GGA-PBEsol run on otherwise H-terminated Si(001)-2×1, band of the antisymmetric deformation of GeH3 bonded to Si (4 modes per cell) at the reacting site after the step Ge2H6(g) → GeH3* + GeH3* (at the two atoms of one dimer (bare Si and bare Si)), cell area 2.4 nm² (remark: the product may have lower forms) finished: harmonic wavenumber (intensity-weighted mean) = 842 cm-1
GGA-PBEsol run on (101) surface of α-cristobalite SiO2 with 4.9 Q³ silanols/nm², band of the Mo-N stretch of NH2 bonded to Mo (mixed with the wag of NH2 bonded to Mo; one mode per cell) at the reacting site after the step O-MoCl4* + NH3 → O-MoCl3(NH2)* + HCl (earlier: MoCl5 binds at O-H and loses Cl as HCl), cell area 1.6 nm² (remark: such values missed their lab check in r2SCAN+rVV10; the product may have lower forms) finished: harmonic wavenumber = 653 cm-1